Calculated properties

orthorhombic Th3Tl5 in Cmcm, No. 63, (111)-oriented surface, top layer Th, then Th and 3 Tl / r²SCAN / mean of the two principal surface stresses (tension positive): 1.3 N/m
monoclinic CuO8P2Sr2 in C2/m, No. 12, (20-1)-oriented surface, top layer Sr, then O / r²SCAN / mean of the two principal surface stresses (tension positive): -0.7 N/m
monoclinic C10H12Br4N2Pb in C2/m, No. 12, (110)-oriented surface, top layer PbBr2, then 2 H / r²SCAN+rVV10 / mean of the two principal surface stresses (tension positive): -0.1 N/m
tetragonal Ag2GeHgSe4 in I-42m, No. 121, (110)-oriented surface, top layer half a plane of Ag, then Se / r²SCAN+rVV10 / mean of the two principal surface stresses (tension positive): 0.4 N/m
tetragonal AlHf5Sn2 in I4/mcm, No. 140, (100)-oriented surface, top layer Hf, then Sn / r²SCAN / mean of the two principal surface stresses (tension positive): 1.7 N/m
tetragonal Ge2Sb2TaTi in P4mm, No. 99, (100)-oriented surface, top layer half a plane of TiGeSb, then TaGeSb / r²SCAN / mean of the two principal surface stresses (tension positive): 1.4 N/m
orthorhombic Sc5TiZn6 in Cmmm, No. 65, (100)-oriented surface, top layer Sc5TiZn6, then Sc5TiZn6 / r²SCAN / mean of the two principal surface stresses (tension positive): 1.1 N/m
GeS in P4/nmm, (101) surface, ending in S over Ge / r²SCAN+rVV10 / mean of the two principal surface stresses (tension positive): 1.4 N/m
orthorhombic As4Sr5 in Cmce, No. 64, (001)-oriented surface, top layer 2 Sr, then As / r²SCAN+rVV10 / mean of the two principal surface stresses (tension positive): 0.1 N/m
rhombohedral Fe3Ga2 in R-3m, No. 166, (10-11)-oriented surface, top layer Ga, then Fe / r²SCAN / mean of the two principal surface stresses (tension positive): 2.3 N/m
monoclinic Ag2F6Fe in C2/m, No. 12, (010)-oriented surface, top layer Ag, then 2 F / r²SCAN / mean of the two principal surface stresses (tension positive): 0.6 N/m
trigonal Ga2Rh3Sc in P-3m1, No. 164, (10-10)-oriented surface, top layer RhGa, then ScRh / r²SCAN / mean of the two principal surface stresses (tension positive): 1.6 N/m
LiFe6Ge4 in R-3m, (01-12) surface, ending in half a plane of Li over Fe / r²SCAN / mean of the two principal surface stresses (tension positive): 1.5 N/m
hexagonal InLaPd2 in P6_3/mmc, No. 194, (0001)-oriented surface, top layer half a plane of La, then Pd / r²SCAN / mean of the two principal surface stresses (tension positive): 0.5 N/m
wurtzite-stannite Ag2HgSe4Sn, (010)-oriented surface, top layer 2 Se, then 2 Ag / r²SCAN+rVV10 / mean of the two principal surface stresses (tension positive): 0.3 N/m
hexagonal Au2GaY in P6_3/mmc, No. 194, (10-12)-oriented surface, top layer half a plane of Au, then YAu / r²SCAN / mean of the two principal surface stresses (tension positive): 0.5 N/m
monoclinic AgGaSTe in Cc, No. 9, (010)-oriented surface, top layer GaS, then Te / r²SCAN+rVV10 / mean of the two principal surface stresses (tension positive): 0.6 N/m
tetragonal CoGa5 in I4/mcm, No. 140, (001)-oriented surface, top layer half a plane of Ga, then 2 Ga / r²SCAN / mean of the two principal surface stresses (tension positive): 1.6 N/m
Rb2ZnI4 in P21/m, (001) surface, ending in Rb over I / r²SCAN+rVV10 / mean of the two principal surface stresses (tension positive): -0.2 N/m
La2InSi2 in Pbam, (010) surface, ending in La over Si / r²SCAN / mean of the two principal surface stresses (tension positive): 0.7 N/m
triclinic S3V2 in P-1, No. 2, (11-1)-oriented surface, top layer 3 S, then 4 V / r²SCAN / mean of the two principal surface stresses (tension positive): 0.8 N/m
BiScMoO6 in P-31c, (10-12) surface, ending in 2 O over O / r²SCAN / mean of the two principal surface stresses (tension positive): -1.0 N/m
orthorhombic BaCaSn in Pnma, No. 62, (101)-oriented surface, top layer BaSn, then Ba / r²SCAN / mean of the two principal surface stresses (tension positive): 0.1 N/m
monoclinic C2NO3Zr6 in C2/m, No. 12, (001)-oriented surface, top layer half a plane of O, then 3 Zr / r²SCAN / mean of the two principal surface stresses (tension positive): 0.3 N/m